{"formula": "In5PAs2Sb2", "sg": "Imm2", "xc": "LDA", "remark": "doubtful: it includes the strain energy of another functional's geometry", "formation enthalpy [eV/atom]": -0.15}
{"formula": "chalcopyrite magnesium silicon nitride", "sg": "I-42d", "xc": "MS0", "formation enthalpy [eV/atom]": -1.24}